Simulation summary

Crystal	System	Theory	Remark	Result
borophosphosilicate glass (Si$_{28}$B$_{6}$P$_{4}$O$_{75}$, B:P:Si = 3:2:14)	reaction B-O + HCl → B-Cl + H-O of one molecule with one B-O bond, at one 1.35 Å bond picked as typical, with the attacked B bonded to 3 O, and the leaving O to 1 B and 1 Si at an angle of 142° to the bond, before the molecule comes	r2SCAN+rVV10	the glass is a bond-switching model	Bader charge of the attacked B 2.43 e; Bader charge of the leaving O -1.62 e
B-doped silica glass with B/Si = 4/15 (simulated as Si$_{30}$B$_{8}$O$_{72}$)	reaction B-O + H2O → B-OH + H-O of one molecule with one B-O bond, at the transition state for a representative 1.37 Å B–O bond, attacked B coordinated by 3 O, leaving O by 1 B and 1 Si at 130° to the bond	r2SCAN+rVV10	the glass is a bond-switching model	Bader charge of the attacked B 2.44 e; Bader charge of the leaving O -1.53 e; Bader charge of the molecule's O -1.37 e; Bader charge of the transferred H 0.64 e
amorphous SiBCN with 8% H (modelled as Si28B24N54C8H10)	reaction B-N + H2 → B-H + H-N of one molecule with one B-N bond, at one 1.46 Å bond picked for a low transition state, with the attacked B bonded to 1 N and 2 C, and the leaving N to 1 B and 2 Si at angles of 98° and 130° to the bond, before the molecule comes	r2SCAN+rVV10	the glass is a bond-switching model	Bader charge of the attacked B 1.93 e; Bader charge of the leaving N -2.31 e
trigonally bonded (sp²) a-BN	reaction B-N + H2 → B-H + H-N of one molecule with one B-N bond, at one 1.51 Å bond picked for a low transition state and for a low product, with the attacked B bonded to 3 N, and the leaving N to 3 B at angles of 105° and 135° to the bond, at the transition state	r2SCAN+rVV10	the glass is a bond-switching model; the highest of 3 saddles	Bader charge of the attacked B 2.18 e; Bader charge of the leaving N -2.12 e; Bader charge of the molecule's attacking H -0.12 e; Bader charge of the transferred H 0.12 e